1. V_Si near the interface of SiO2 on a strain-relaxed Si0.75Ge0.25(001) substrate, 1.2 Å into the Si0.75Ge0.25 from interface 1, at a site bonded to 1 Ge + 1 O + 2 Si: HSE06 (remark: one site in one model; includes a wider rearrangement of the stack; its rebonding leaves an atom further out short of a bond; not converged with the cell's size; this method missed its lab check) ε_vert(-2→-1) − E_VBM(Si0.75Ge0.25) 0.61 eV, structural relaxation energy after vertical charging, q = -2 to q = -1 0.37 eV, ΔQ (-1/-2) 2.8 amu^½ Å